DFT results

## (0001) surface of α-quartz (SiO2) with 9.7 geminal silanol groups per nm², surface O atom (bonded to Si; accepting an H bond from N, accepting an H bond from O; level with the adsorbate-free surface's top heavy atom) beside reacted HNEtMe (turned into C3H10N (with H from the slab, with no bond to the surface)), coverage 0.70 × 10¹⁴ cm⁻²
r2SCAN+rVV10 results
remark: other products may be lower
d(O–Si): 1.59 Å
length of the hydrogen bond accepted from oxygen, measured between H and the acceptor: 1.48 Å
length of the hydrogen bond accepted from nitrogen, measured between H and the acceptor: 1.36 Å